low-density amorphous InGaZnO4 (5.24 g/cm³), O atom (neighbours Ga at 1.80 Å (which has 4 O), Zn at 1.95 Å (4 O), Ga at 1.95 Å (5 O)), pristine, quenched model 2, 1 eV broadening, energies calibrated against the measured ZnO peak by LAK with a full core hole on r2SCAN geometries (remark: such values missed their lab check; a learned potential made the glass) -> O K-edge absorption onset at a cross section of 0.25 Mb 532.28 eV, center of mass of the O K-edge XAS spectrum between 528 and 548 eV 538.41 eV, energy of the absorption maximum in the single-peaked O K-edge spectrum 534.9 eV